First-principles data

C14 WBe₂, geometry optimized at the r²SCAN level; HSE06 + Boltzmann transport with a constant mean free path (remark: not checked against measurements); transverse orbital magnetoresistance Δρ/ρ at Bλ = 100 T nm (averaged over three axes) 3.1 %; transverse orbital magnetoresistance Δρ/ρ at Bλ = 1000 T nm (averaged over three axes) 90 %; three-axis-averaged longitudinal orbital magnetoresistance at Bλ = 100 T·nm 1.8 %; three-axis-averaged longitudinal orbital magnetoresistance at Bλ = 1000 T·nm 39 %
addition channel of the gas-phase RuO₄ + NH₃ reaction leading to RuO₃(NH₂)(OH); PW6B95-D3(BJ)//ωB97X-D3(BJ) (remark: not checked against measurements; a species has a lower, rearranged form); enthalpy of reaction at 298 K 94.5 kJ mol⁻¹
InGaZnO₄ quenched into the amorphous state at 3 K ps⁻¹, O atom (bonded to 1 Ga and 3 Zn; 3.21 Å from the defect) at an O vacancy (charge 0; the missing O was bonded to 2 In, 1 Ga and 1 Zn; nearest metals Ga at 1.5 Å, Zn at 1.8 Å, In at 2.0 Å, In at 2.5 Å and Zn at 3.3 Å); HSE06 on r²SCAN geometries (remark: such values missed their lab check; a learned potential made the glass); ¹⁷O QCC (C_Q) 2.78 MHz
the product complex of the gas-phase ligand exchange ZrCl4 + Si2H6 → ZrHCl3 + SiH3SiH2Cl, singlet; PBE0-D3(BJ)//ωB97X-D3(BJ) (remark: not checked against measurements); relative enthalpy at 298 K (vs. separated reactants) 81.8 kJ mol⁻¹
amorphous SiBCN with 8% H (modelled as Si28B24N54C8H10), reaction B-N + H2 → B-H + H-N of one molecule with one B-N bond, at one 1.55 Å bond picked for a low transition state, with the attacked B bonded to 3 N, and the leaving N to 2 B and 1 Si at angles of 105° and 118° to the bond; r²SCAN on r²SCAN+rVV10 geometries (remark: barely checked against measurements; the glass is a bond-switching model; this glass's gap and easiest reactions may be those of defects; probably about 0.2 eV too low, to judge by coupled cluster on molecules); relative TS energy ΔETS (w.r.t. the gas-phase reactant and guest-free glass) 0.75 eV; activation barrier ΔE‡ referenced to the molecule's most stable precursor state at the bond 0.81 eV
Si(111) with every top Si atom bearing a single H, etch step (*Si)3SiH + HF(g) + NH3(g) → (*Si)3SiF + H2(g) + NH3(g) (HF replacing H, with NH3 as the proton's relay), A = 1.15 nm² per surface cell; rev-vdW-DF2//r²SCAN+rVV10 (remark: not checked against measurements); E_ads of both molecules together before reaction (negative if bound) -0.82 eV; ΔE (separated reactants → separated products) -0.98 eV; E(adsorbed products) − E(separated reactants) -1.20 eV; energy required to desorb both product molecules into the gas phase 0.21 eV
clean GaN(000-1)-2×2 with Ga adatoms, reaction AlCl3(g) → AlCl2* + Cl* (dissociative adsorption; AlCl2 goes to the N rest atom and Cl to the Ga adatom) at an adatom and the nearest rest atom (bare Ga and bare N), 1.05 nm² cell; transition-state theory on ωB97M-V//r²SCAN+rVV10 (remark: r2SCAN+rVV10 missed its lab check on barriers); log10 of the surface reaction rate constant in s⁻¹, starting from the adsorbed state, at 700 °C 10.4; log10 of the surface reaction rate constant in s⁻¹, starting from the adsorbed state, at 900 °C 10.9; log10 of the surface reaction rate constant in s⁻¹, starting from the adsorbed state, at 1100 °C 11.2
Si dangling bond (backed by one Ge, one O and one Si) with added SH near the interface of HfO2/SiO2 on Si0.75Ge0.25(001) strained to Si, Si₀.₇₅Ge₀.₂₅ side, 0.6 Å from interface 1, i.e. the upper (001) face of Si₀.₇₅Ge₀.₂₅ meeting SiO₂; DFT-r2SCAN (remark: one site in one model; shallow levels aren't counted; a lower structure may be missing); stable charge state across the Si₀.₇₅Ge₀.₂₅ band gap 0.00 e
methylated amorphous SiO2 (a model of SiOCH), with 2.8 Si-CH3 and 1.4 OH per nm², Hf(NO3)4 adsorbed, 1.45 nm² cell, gas at 10 Pa; transition-state theory on HSE06-D3(BJ)//r²SCAN+rVV10 (remark: not checked against measurements; one patch of a glass that a learned potential made; the slab may have a lower form); lg θeq for molecular adsorption at 250 °C, with no reactions considered -7.1
gas-phase reaction Si(NMe2)3(acac) → Si(NMe2)2(acac) + NMe2, acac: acetylacetonato; ωB97M-V//PBE0-D3(BJ) (remark: not checked against measurements); bond dissociation enthalpy, ΔH_298 205.4 kJ mol⁻¹; reaction Gibbs free energy at 298 K and 1 bar 153 kJ mol⁻¹; reaction Gibbs free energy at 500 K and 1 bar 115 kJ mol⁻¹; reaction Gibbs free energy at 700 K and 1 bar 76 kJ mol⁻¹
a free-standing (011) film of 8 cation layers cut from monoclinic (P21/c) Hf0.5Zr0.5O2, Hf and Zr in alternate planes, at -1.5% biaxial strain, bare; one-shot HSE06 on r²SCAN+rVV10 orbitals and geometries (remark: not checked against measurements; the k-mesh can miss a band edge); IE (higher-E_vac face) 7.85 eV; ionization energy of the surface with the lower vacuum level 7.73 eV; electron affinity referenced to the higher of the slab's two vacuum levels 2.37 eV; χ (surface with lower E_vac) 2.24 eV; computed bandgap energy (counting any surface states) 5.49 eV
dissociative electron attachment to gas-phase SiClI yielding Cl⁻ and SiI; B2GP-PLYP-D3(BJ)//ωB97X-D3(BJ) (remark: not checked against measurements); thermochemical threshold Eth(0 K) 0.73 eV
SiO₂-capped Si₀.₇₅Ge₀.₂₅(110) pseudomorphically strained to silicon, Si atom (bonded to 4 O at 1.61 to 1.63 Å; 4.9 Å from the defect's centre; 5.0 Å into the amorphous SiO2 from the interface) at a Si dangling bond (backed by three O) (charge 0; spin moment 1 μB; 4.3 Å into the amorphous SiO2 from the interface) in a stack; PBEsol ΔSCF on HSE06 geometries (remark: atoms' shifts narrowly missed their lab check; one small model of the interface; the frozen core made Si's shifts 12% too large in test molecules); Si 2p chemical shift due to initial-state effects, relative to the same atom in the defect-free system 0.00 eV; contribution of final-state screening to the silicon 2p XPS shift compared with the same atom without the defect 0.00 eV
the gas-phase dissociative electron attachment e⁻ + Ni(C2H4) → Ni⁻ + C2H4; r²SCAN-D4//ωB97X-D3(BJ) (remark: not checked against measurements); thermochemical threshold Eth(0 K) 0.57 eV
pristine Ru(0001), reaction Ru(EtCp)(NC4H4) → Ru(EtCp)* + NC4H4* (Ru(EtCp)(NC4H4) = (ethylcyclopentadienyl)(pyrrolyl)ruthenium) at a full inhibitor layer of acetylacetone (enol) (bound by Hacac → C5H7O2* + ½ H2; 2.5 per nm²), slab cell with a surface area of 1.57 nm²; optB88-vdW//r²SCAN+rVV10 (remark: not checked against measurements; an unconfirmed saddle; the inhibitors move aside, over an unknown barrier; the top may be a constrained point on the way into the layer); saddle-point energy relative to the isolated reactants 0.91 eV; ΔE‡ (from the adsorbed state) 2.03 eV; ΔETS, inhibited minus uninhibited surface, each at its best site 4.06 eV
gaseous GeH3(iBu)⁺, doublet, cation of: isobutylgermane; ωB97X-D3(BJ); central atom–ligand distance d(Ge–H) 1.523 Å; central atom–ligand distance d(Ge–C) 2.205 Å; smallest C–Ge–H valence angle 99 °; largest C–Ge–H bond angle 101 °; H–Ge–H interatomic angle 117 °